Boltzmann equation in PBEsol predicts that ZnCu2SiTe4 (I-4, no. 82) (temperature: 300, grain: 50) has a PBEsol-BTE ⟨κ_lat⟩ at 300 K of 8.85 W/m-K, a lattice thermal conductivity along the least conductive direction at 300 K (BTE, PBEsol) of 8.08 W/m-K, a κL,max/κL,min at 300 K from the PBEsol phonon BTE of 1.14, a PBEsol-BTE average phonon linewidth normalized by frequency at 300 K of 1.10 %, a coherence fraction κC/κL at 300 K (PBEsol, BTE) of 0.97 % and a mean phonon thermal conductivity κph at 300 K and 50 nm grain size from the Boltzmann transport equation with PBEsol force constants of 2.96 W/m-K.
r²SCAN gives Hf3Rh (Cmcm) a shear modulus G of 31 GPa and a Young's modulus E of 86 GPa.